1. short-circuited WSi₂(001)/HfO₂(001)/WSi₂(001) capacitor with a ferroelectric Pca2_1 film and Si-terminated electrodes, 8 cation planes thick, tetragonal WSi2 strained to fit the film, abrupt single-domain model, polarization counted from cubic fluorite, polarized from bottom to top, with one O moved from the film's outermost layer into the electrode at the top interface, one per 52 Å², neutral cell: r²SCAN+rVV10 (remark: this method missed its lab check) ΔE for O transfer (film → electrode) 4.76 eV
2. short-circuited CoSi₂(001)/HfO₂(001)/CoSi₂(001) capacitor with a ferroelectric Pca2_1 film and Co-terminated electrodes, 8 cation planes thick, fluorite-type CoSi2 strained to fit the film, abrupt single-domain model, polarization counted from cubic fluorite, polarized from bottom to top, with one O moved from the film's outermost layer into the electrode at the bottom interface, one per 52 Å², neutral cell: spin-polarized r²SCAN+rVV10 on geometries relaxed without spin (remark: the same calculation in r2SCAN+rVV10 missed its lab check; the electrode is strained by up to 5.6%) ΔE for O transfer (film → electrode) 2.94 eV
3. short-circuited Cu(111)/Hf₀.₅Zr₀.₅O₂(001)/Cu(111) capacitor with a polar Pca2_1 film, 8 cation planes thick, ordered alloy, fcc Cu strained to fit the film, abrupt single-domain model, polarization counted from cubic fluorite, polarized from bottom to top, with one O moved from the film's outermost layer into the electrode at the top interface, one per 79 Å², neutral cell: RPBE on r²SCAN+rVV10 geometries (remark: the same calculation in r2SCAN+rVV10 missed its lab check) ΔE for O transfer (film → electrode) 4.14 eV
4. a shorted capacitor of polar (Pca21) HfO2 (001) between Ir(110) electrodes, 8 cation planes thick, fcc Ir strained to fit the film, abrupt single-domain model, polarization counted from cubic fluorite, polarized from bottom to top, with one O moved from the film's outermost layer into the electrode at the top interface, one per 79 Å², neutral cell: r²SCAN+rVV10 (remark: this method missed its lab check; an electrode reconstructed; the defect may be spread over several sites) ΔE for O transfer (film → electrode) 4.57 eV
5. short-circuited W(110)/ZrO₂(001)/W(110) capacitor with a polar Pca2_1 film, 8 cation planes thick, bcc W strained to fit the film, abrupt single-domain model, polarization counted from cubic fluorite, polarized from bottom to top, with one O moved from the film's outermost layer into the electrode at the top interface, one per 80 Å², neutral cell: RPBE on r²SCAN+rVV10 geometries (remark: the same calculation in r2SCAN+rVV10 missed its lab check) ΔE for O transfer (film → electrode) 3.28 eV